Crystal, System, Functional, Remark, "Transition-state destabilization relative to the clean surface, both energies referenced to the gas (positive = less stable) [eV]"
H2O(ads) → OH(ads) + H(ads) on Mo(321) at a C6H6 precoverage of 1.2 nm⁻², supercell area of 1.67 nm², r2SCAN+rVV10//rev-vdW-DF2, the same calculation in rev-vdW-DF2 missed its lab check on clean surfaces' barriers; the clean surface's cell may differ in width, 0.03
reaction MoH2Cp2* → MoH2(Cp)* + (Cp)* on Si-terminated tetragonal MoSi2(112) precovered with 7.3 H per nm², supercell area of 1.65 nm², RPBE//rev-vdW-DF2, "the surface itself rearranges; the layer rearranges into a higher form than its reference, and a lower one may exist; DFT didn't follow the whole path; the clean surface's value is doubtful", 1.62
reaction Ru(CH3)Cp(CO)2* → Ru(cyclo[CCHCHCHCH])(CH3)(CO)2* + H* on Ru(0001) precovered with 1.9 (Cp) per nm², supercell area of 1.59 nm², RPBE//rev-vdW-DF2, the clean surface's value is doubtful, 0.71
reaction Rh(acac)(cod)* → Rh(cyclo[CCH2CH2CHCHCH2CH2CH])(acac)* + H* on Rh(211) precovered with 1.1 acac per nm², "1.78 nm² cell, acac: acetylacetonate, cod: 1,5-cyclooctadiene", RPBE//rev-vdW-DF2, the clean surface was searched harder than the layer, 0.53
decomposition of SiH4* to SiH3* + H* over silicon-terminated tetragonal WSi2(112) with preadsorbed bromine (6.4 atoms/nm²), supercell area of 1.24 nm², RPBE//rev-vdW-DF2, the layer has a lower arrangement that the search missed; the surface itself rearranges; it binds differently on the clean surface, 0.89
the reaction CH3OH* → CH2OH* + H* on Ir(111) precovered with 1.9 (EtCp) per nm², 1.61 nm² cell, rev-vdW-DF2, this method missed its lab check on clean surfaces' barriers; it binds differently on the clean surface; the clean surface's cell may differ in width, 0.14
surface reaction RuH2(PF3)4(ad) → RuH2(PF3)3(ad) + PF3(ad) on Al-terminated RuAl(100) after deposition of 14.9 Al atoms/nm², supercell area of 1.61 nm², RPBE//rev-vdW-DF2, the layer is metastable; the clean surface's value is doubtful, 0.43
the reaction Al(CH3)2Cl* → Al(CH3)2* + Cl* on Al/Ni-terminated NiAl(110) precovered with 7.5 CH3 per nm², 0.94 nm² cell, RPBE//rev-vdW-DF2, "the layer has a lower arrangement that the search missed; the barrier may be far too high, as the path may not begin at the reactant's lowest pose; the layer rearranges into a higher form than its reference, and a lower one may exist; it binds differently on the clean surface", 1.87
the reaction H2* → 2 H* on Si-terminated MnP-type RhSi(011) (axes b < a < c) precovered with 8.8 Cl per nm², 1.58 nm² cell, rev-vdW-DF2, this method missed its lab check on clean surfaces' barriers; it binds differently on the clean surface, -0.23